Within RPBE//r²SCAN+rVV10, the reaction O(surface) + F2(g) → 2 F(surface) + 1/2 O2(g) on initially bare amorphous Al2O3, after replacing 7.2 O per nm² by 2 F each (1.11 nm² cell) (remark: not checked against measurements; a rebuilt layer, which a real surface needn't reach; one patch of a glass that a learned potential made; the slab may be too thin) is found to have an integral reaction energy at this coverage, averaged from zero coverage of -4.56 eV.

Within PBEsol on HSE06 geometries, an interstitial Zr atom (Zrᵢ) in diamond cubic Si (Fd-3m, #227) (charge +1, spin 3/2, about Td symmetry, nucleus: Si with 4 Si at 2.35 to 2.36 Å, 8.06 Å from the atom with the most spin, mean of 24 alike) (remark: the isotropic part lacks core polarization) is found to have a ²⁹Si isotropic hyperfine coupling constant of -2.88 MHz and an A_dip(²⁹Si) (A∥ = A_iso + 2A_dip) of -0.10 MHz.

A C atom (in C2H5Ga; bonded to 2 H, C and Ga) of reacted GaEt3 (split into C2H5Ga (on Ni) and 2 × C2H5 (on Si)) on pristine NiSi(010) in the Pnma setting with b as the smallest lattice parameter (surface coverage 0.89 nm⁻²) was studied in r²SCAN ΔSCF on r²SCAN+rVV10 geometries (remark: not checked against measurements; the thin slab distorts; the surface is metastable, as it has a lower form; other products may be lower), where its core-level C 1s binding-energy shift (relative to C bonded to 2 H, C and Ga in gaseous GaEt3, after adding the adsorbate-free surface's work function) equals -0.73 eV, its initial-state part of the C 1s shift (relative to C bonded to 2 H, C and Ga in gaseous GaEt3, after adding the adsorbate-free surface's work function) equals 1.45 eV and its final-state (screening) part of the C 1s shift (relative to C bonded to 2 H, C and Ga in gaseous GaEt3, after adding the adsorbate-free surface's work function) equals -2.18 eV.

Within RPBE on r²SCAN geometries, vacancy-mediated migration of Pt in TiN (Fm-3m, #225) (substitutional on the N site, paired with V_N) (remark: not checked against measurements; activation energies built on it missed their lab check) is found to have a migration energy for three-dimensional diffusion of 3.07 eV and a highest saddle-point energy for solute jumps, relative to the most stable solute–vacancy pair of 1.63 eV.

C₆H₆* on Si-terminated C54-TiSi₂(111) precovered with 17.6 Si*/nm² (A = 1.82 nm²) was studied in RPBE//rev-vdW-DF2 (remark: the same calculation in rev-vdW-DF2 missed its lab check on clean surfaces; the layer is metastable; the clean surface's cell may differ in width), where its adsorption energy penalty vs. the clean surface (positive = weaker binding) equals 0.00 eV.

Within transition-state theory on ωB97M-V//PBE0-D3(BJ), the gas-phase reaction Zn(NEt2)2 + NH3 → Zn(NH2)(NEt2) + HNEt2 (remark: not checked against measurements; the barrier from the reactants' complex may be much higher) is found to have a log10 of the pseudo-first-order rate coefficient (s⁻¹) at 200 °C under 100 Pa of the co-reactant of 0.8, a log10 of the pseudo-first-order rate coefficient (s⁻¹) at 300 °C under 100 Pa of the co-reactant of 1.0 and a log10 of the pseudo-first-order rate coefficient (s⁻¹) at 400 °C under 100 Pa of the co-reactant of 1.3.

Within PBEsol + dilute-defect thermodynamics with r²SCAN vibrations, a vacant Ni site (Va(Ni)) in Ni₂Si (Pnma, #62) (Wyckoff multiplicity 4, site symmetry .m., lowest-energy configuration found) (remark: the same calculation in r2SCAN missed its lab check on diffusion in compounds) is found to have a log₁₀ of the thermal-equilibrium defect concentration per lattice site at 400 °C at exact stoichiometry of -7.0, a log10 c_eq (per lattice site) at 400 °C, Ni-rich by 0.2 at.% of -8.6 and a log10 c_eq (per lattice site) at 400 °C, Si-rich by 0.2 at.% of -2.6.

Within DFT-r2SCAN, an O vacancy (charge +1; the missing O was bonded to 2 In and 1 Ga; nearest metals Ga at 1.8 Å, In at 2.4 Å, In at 3.0 Å, Zn at 3.1 Å and In at 3.4 Å) in InGaZnO₄ in a low-density amorphous state at 5.53 g/cm³ (remark: not checked against measurements; a learned potential made the glass; it may ionize in a larger cell; this form is never the stable one in HSE06) is found to have an In, Ga and H hyperfine-induced ESR width (SD of the full spectrum about its centre) of 100.1 mT, a root-mean-square width of the entire electron spin resonance spectrum arising from indium, gallium and hydrogen hyperfine interactions (neglecting the nucleus that broadens it most) of 37.3 mT and a spin participation ratio (as a fraction of a cell of about 170 atoms) of 0.034.

The reaction Mo(PhEt)2 → C16H19Mo* + H* (by C-H scission; Mo(PhEt)2 = bis(ethylbenzene)molybdenum) at a full inhibitor layer of butanethiol (bound by BuSH → C4H9S* + ½ H2; 5.9 per nm²) on pristine Mo(110) (cell footprint 1.54 nm², gas pressure set to 10 Pa) was studied in transition-state theory on optB88-vdW//r²SCAN+rVV10 (remark: not checked against measurements; a structure isn't fully relaxed; from a constrained structure, not a true saddle; the inhibitors move aside, over an unknown barrier; with estimated vibrations), where its lg of the reactive collision probability at the surface at 250 °C equals -43.3.

An O atom (bonded to 3 Mo at 2.00 to 2.10 Å; 1.2 Å outside the electrode's outer plane) in a stack of Mo(110)/a-SiO₂/Mo(110) stack with 1.8 extra O atoms per nm² was studied in PBEsol ΔSCF on r²SCAN geometries (remark: atoms' shifts narrowly missed their lab check; one small model of the interface; the stack has a lower, rebuilt form; the oxide's binding energies are probably too high), where its O 1s BE (vs. E_F, calibrated to one measured line) equals 530.47 eV.

Within vdW-DF2, CoCp2 adsorbed on bare cubic TaN(100), distorted (adsorbed as the whole molecule, 0.65 per square nanometre) (remark: the same calculation in r2SCAN+rVV10 missed its lab check; partly dissociated, with a bond stretched by over 18%; the thin slab distorts; the surface is metastable, as it has a lower form) is found to have an energy of adsorption, negative when adsorption is favorable of -1.53 eV.

a free-standing (110) film of 6 cation layers cut from tetragonal (P42/nmc) HfO2 (indexed on a 3.6 × 3.6 × 5.2 Å cell, with 1 H2O taken up on each face per 26 Å² cell) was studied in r²SCAN+rVV10 (remark: this method missed its lab check; it may have no barrier to the lower form; only metastable), where its surface energy σ (mean of both faces, relative to the crystal and free H2O at 0 K) equals 0.95 J/m².

The reaction [C5H7O2]* + MoCl5 → Cl* + [C5H7O2]MoCl4 at a full inhibitor layer of acetylacetone (enol) (bound by Hacac + NH2* → C5H7O2* + NH3; 3.4 per nm²) on a-Si₃N₄ with 4.3 NH₂/nm² and 4.3 NH/nm² (supercell area of 1.16 nm²) was studied in r²SCAN+rVV10 (remark: not checked against measurements; a higher saddle may lie on the way; from a constrained structure, not a true saddle; its edge-sharing tetrahedra may be unusually reactive; one patch of a glass that a learned potential made; the slab has a lower form), where its apparent activation energy relative to the separated reactants equals 2.57 eV and its activation energy E_a referenced to the adsorbed state equals 4.07 eV.

Within r²SCAN+rVV10, one NH3 molecule in amorphous SiO2 of ordinary density, built by bond switching (at one cell's bottleneck, in a ring of 7 Si and 7 O atoms, centred 1.94 Å from the nearest atom of the undisturbed glass, closest contact H to O 1.79 Å, at the transition state) (remark: the glass is a bond-switching model) is found to have a net AIM charge on the molecule of 0.05 e, an internuclear distance of the longest bond in the molecule of 1.026 angstrom, a largest single-atom displacement of the glass network of 0.54 angstrom and a strain energy of the glass network of 1.73 eV.

The reaction Cu* + 2 Cl* + 2 NH3(g) → Cu vacancy + CuCl2(NH3)2(g) at a top Cu atom (originally bonded to 4 Cl) on CuCl₂(001) (cell area 1.67 nm²) was studied in RPBE//r²SCAN+rVV10 (remark: not checked against measurements; a lower magnetic state may exist; its electronic state is in doubt), where its overall reaction energy, normalised to the number of atoms removed equals -0.24 eV.

the aqueous cleavage of the Si-O bond of SiH2(OH)-OSiH3 (a cluster model of hydrogen silsesquioxane) by HF with H3O⁺ (3 further explicit waters, etchant at 1 mol/L, its parts already together, associative path) was studied in r²SCAN-D4/SMD//B3LYP-D4 (remark: this method missed its lab check; in ωB97M-V/SMD it lies below a neighboring minimum, so is no barrier from that side), where its Gibbs free energy of the second transition state (H transfer) relative to the separated reactants at 25 °C equals 37.4 kJ/mol, its G_rel of the 3rd TS (H transfer, T = 25 °C, zero at separated reactants) equals 40.7 kJ/mol and its fourth transition-state free energy with respect to infinitely separated reactants (silicon–oxygen bond cleavage, 25 °C) equals 32.0 kJ/mol.

Within DFT-r2SCAN, a Rh-for-Hf substitution (Rh(Hf)) in HfZrO₄ (Pc, #7) (polar orthorhombic phase, Hf and Zr in alternate (001) planes, charge -1, atom: O with 1 Hf at 2.02 Å and 2 Zr at 2.02 to 2.14 Å, 2.9 Å from the defect) is found to have a QTAIM atomic charge of O in the ground state of -1.27 e and a Bader charge difference Δq of O (defective minus pristine crystal) of 0.07 e.

the gas-phase ion-pair formation e⁻ + GeH2(PMe3) → GeH2⁻ + PMe3⁺ + e⁻ was studied in B2GP-PLYP-D3(BJ)//ωB97X-D3(BJ) (remark: not checked against measurements), where its thermodynamic threshold (T = 0 K) equals 8.19 eV.

Within HSE06 ΔSCF on r²SCAN+rVV10 geometries, a surface Zr atom (bonded to 6 O, and to C of the adsorbate; 1.6 Å below the adsorbate-free surface's top heavy atom) beside the adsorbed product of the step OH* + aniline → NHPh* + H2O on hydroxylated m-ZrO₂(-111) at a bridging OH coverage of 4.5 nm⁻² (surface coverage 0.75 nm⁻²) (remark: its lab check passed, but had no case like this; its calibration, in a metal, may not carry over; the product may have lower forms; less sure for a transition metal in a compound) is found to have a BE(Zr 3d5/2) relative to E_vac of the surface prior to adsorption (single-line experimental calibration) of 185.76 eV.

Within PBEsol with a finer k-mesh on r²SCAN+rVV10 geometries, a short-circuited metal-ferroelectric-metal capacitor of P4mm KNbO₃(001) with RuO₂-terminated SrRuO₃(001) as the metal (t_FE = 17 cation layers, KO-terminated, cubic perovskite SrRuO₃ strained to the FE lattice, sharp interfaces, single domain) (remark: the same calculation in HSE06 missed its lab check; sensitive to spin; a band edge may be pinned at the Fermi level) is found to have a φ_Bn at the interface where P points from the electrode into the film of 0.88 eV, a Φ_n (P pointing toward the interface) of 0.08 eV, a p-type SBH (polarization away from the interface) of 0.66 eV and a p-type SBH (polarization into the interface) of 1.46 eV.

Within DFT-HSE06, an interstitial O2 molecule in amorphous In-Zn oxide (In:Zn = 2:1) (at a site beside a void where it rests at charge 0 as a triplet O2 molecule, with O bonded to no metal, and O bonded to Zn at 2.27 Å, Zn at 2.45 Å, Fermi level at the conduction band minimum, against O2 gas) (remark: a learned potential made the glass; not checked against measurements, and a related check on crystals missed; without dispersion; one site in one model) is found to have a formation energy of the defect in the 0 charge state of 1.23 eV, a formation energy of the defect in the -1 charge state of 0.94 eV and a formation energy of the defect in the -2 charge state of 0.70 eV.

a pair of neutral Ga and Se atoms in vacuum (lowest-lying state found, measured from the free-atom dissociation limit) was studied in scalar-relativistic r²SCAN (remark: not checked against measurements), where its potential energy of interaction with the atoms 2 Å apart equals -3.148 eV.

the reaction InH(NH₂)₂⁺(g) → In(NH₂)₂(g) + H⁺(g) was studied in ωB97M-V//ωB97X-D3(BJ) (remark: not checked against measurements), where its 0 K dissociation energy equals 8.10 eV.

The pure-edge Lomer dislocation with b = a/2⟨110⟩ in InAs (F-43m, #216) (Burgers vector 1/2⟨110⟩, line along ⟨110⟩, glide plane (001), core structure: 5/7 ring, dipole array with cores 21 Å apart) was studied in DFT-r2SCAN (remark: not checked against measurements; the cell has little or no gap, so it may not be converged; the crystal between the cell's cores is strongly sheared), where its dislocation line energy (core + elastic), average of the As and In cores equals 0.839 eV/Å.

Within HSE06-D3(BJ)//r²SCAN+rVV10, the etch step (*C)3SiH + I(g) → (*C)3Si• + HI(g) (I• taking H) on 4H-SiC(0001):H (1 H per top Si) (in-plane cell area of 0.98 nm²) (remark: not checked against measurements; on the hexagonally stacked one of this polytype's two terraces; without the halogen atom's spin-orbit coupling) is found to have an energy change on adsorption of the intact reactant (negative if bound) of -0.49 eV and an overall reaction energy (isolated reactants to isolated products) of 0.57 eV.

gaseous GaH2(OH2)⁻ (singlet, in loosely held pieces, anion of: aquadihydridogallium) was studied in ωB97X-D3(BJ), where its shortest gallium–hydrogen distance equals 1.725 angstrom and its distance between Ga and O equals 3.699 angstrom.

An O atom (bonded to 4 In at 2.08 to 2.38 Å) in amorphous In-Ga-O with In:Ga = 3:1 (defect-free, melt-quenched sample 3) was studied in DFT-r2SCAN (remark: such values missed their lab check; a learned potential made the glass), where its nuclear quadrupole coupling constant C_Q of ¹⁷O equals 3.34 MHz and its electric-field-gradient (EFG) asymmetry η equals 0.28.

Within transition-state theory on RPBE with r²SCAN+rVV10's prefactor, a single Mo adatom on two layers of pseudomorphic Pt on Ru(0001) (remark: not checked against measurements; the adatom is metastable, as it's lower once it enters or rearranges the surface; functionals disagree on its spin; the added element's arrangement is assumed) is found to have a hopping rate per path in the easiest direction at 25 °C of 1.3e+10 s⁻¹ and a hopping rate per path in the easiest direction at 100 °C of 3.7e+10 s⁻¹.

Within LC-ωPBE-D3(BJ)/SMD//B3LYP-D4, HF₂⁻-induced rupture of the Si–Si bond in the model SiGe cluster SiH(GeH₃)₂-SiH₃ in water (microsolvated by 3 extra waters, 1 mol/L etchant, associative route) (remark: this method missed its lab check; the change with temperature is unreliable) is found to have a lg(k/s⁻¹) per bond from Eyring theory at 80 °C and c(etchant) = 1 mol/L of -8.7.

Within scalar-relativistic r²SCAN, an isolated neutral Zr–Zr atom pair (spin treatment: unrestricted, state: lowest found) (remark: the basis may hold a barely bound electron too tightly; spin-contaminated, so the true ground state's may differ) is found to have a number of excess majority-spin electrons at a distance of 0.35 Å of 0.00.

the asymmetric 48.2° grain boundary (5 -7 1)/(-1 -1 1) (Σ15) in fcc Ir was studied in LAK + Landauer transport (remark: the same calculation in r2SCAN missed its lab check), where its specific resistance equals 0.634 fΩ m², its electron reflection coefficient R (mean), (5 -7 1) side incidence equals 56.5 %, its electron reflection coefficient R (mean), (-1 -1 1) side incidence equals 53.3 % and its ballistic Landauer conductance per unit area equals 0.8666 ×10¹⁵ S/m².

ZnO (P63mc) with H on 2.78% of the O sites (1.2×10²¹ cm⁻³) (periodic array of neutral dopants, at the undoped r2SCAN lattice, site symmetry 3m, no spin-orbit coupling) was studied in LAK on r²SCAN geometries (remark: not checked against measurements; another form is close in energy, and other methods may prefer it), where its ratio of free-electron concentration to dopant concentration equals 1.